DFT results

1. reaction Ru(dmbd)(CO)3* → Ru(CO)3* + dmbd* on Ru(0001) precovered with 7.5 O per nm², 1.59 nm² cell, dmbd: 2,3-dimethylbutadiene: optB88-vdW//rev-vdW-DF2 (remark: the same calculation in rev-vdW-DF2 missed its lab check on clean surfaces' barriers; an adsorbed state may be short-lived; a lower path may have been missed; only an estimate, as no saddle converged) transition-state energy relative to the adsorbed reactant 1.51 eV